First-principles data

| Compound | Symmetry | Case | Theory | Remark | Result |
|---|---|---|---|---|---|
| ScIn3GaN5 | Imm2 | Al substituting for In (site 1 of 3), 1 in 15 | DFT-r2SCAN | - | lattice constant a 3.427 Å; lattice constant b 3.430 Å; lattice constant c 24.20 Å; mean distance from the doped site to its 4 nearest neighbours 1.918 Å; change in volume per atom -1.618 % |
| CsKLu2P2O | #107 | - | DFT-HSE06 | - | lattice constant a 6.409 Å; lattice constant b 6.410 Å; lattice constant c 18.11 Å; density 5.356 g/cm³; mean distance to the nearest neighbour 2.710 Å; mean distance from Cs to its 14 nearest neighbours 3.910 Å |
| Ca4Al5NiO13 | #1 | distant dopant pair | DFT-HSE06 | - | shortest distance between the two Ni atoms 5.418 Å |
| MgCuSTe | #9 | - | SevenNet-0 (machine-learned potential) | doubtful: it relaxed to a cell whose proportions differ from the given one's by over 8% | highest zone-centre vibration of the computed cell 325.6 cm⁻¹; energy of mixing from Cu2STe and Mg2STe in the I-42d structure 55.95 meV/atom |